{"compound": "Nb2CN", "space_group": "Imm2", "system": "(100) surface, 9.0 Å film", "method": "DFT-PBE", "average distance from each atom to its closest neighbor [Å]": 2.152, "slab thickness d between the centres of the outermost atoms [Å]": 7.308, "smallest interatomic separation [Å]": 2.019}